DFT results

r²SCAN gives trigonal AlGa$_{2}$In$_{3}$Sb$_{6}$ (P3m1, No. 156) an E$_{f}$ of -0.21 eV per atom.
revTPSS gives tetragonal Pd$_{2}$CaAs$_{4}$ (I4/mmm, No. 139) (remark: doubtful: it includes the strain energy of another functional's geometry) an E$_{f}$ of -0.31 eV per atom.
AM05 predicts that orthorhombic Au$_{5}$Ni (Cmmm, No. 65) has an E$_{f}$ of 0.07 eV per atom.
HSE06 predicts that tetragonal In$_{5}$Ag (P4/mmm, No. 123) has an E$_{f}$ of 0.00 eV per atom.
LAK gives trigonal PtNi$_{2}$Ba$_{2}$ (P-3m1, No. 164) (remark: doubtful: it includes the strain energy of another functional's geometry) an E$_{f}$ of -0.27 eV per atom.
PET-OMat-S (machine-learned potential) predicts that orthorhombic ZnHgSe$_{2}$ (Pmc2$_{1}$, No. 26) has an E$_{f}$ of -0.44 eV per atom.
TM gives MgAlB4 (P6/mmm) an E$_{f}$ of -0.18 eV per atom.
GAM gives HfSn3S8 (R-3m) an E$_{f}$ of -0.42 eV per atom.
rSCAN predicts that rhombohedral InKLi$_{2}$Cl$_{6}$ (R-3, No. 148) (remark: doubtful: it includes the strain energy of another functional's geometry) has an E$_{f}$ of -1.84 eV per atom.
MACE-MPA-0 (machine-learned potential) predicts that hexagonal LuCsO$_{2}$ (P6$_{3}$/mmc, No. 194) has an E$_{f}$ of -2.81 eV per atom.
PET-OMAD-S (machine-learned potential) predicts that BaAl2Te4 (Cccm) has an E$_{f}$ of -0.86 eV per atom.
r²SCAN gives cubic IrSrCsH$_{6}$ (F-43m, No. 216) an E$_{f}$ of -0.53 eV per atom.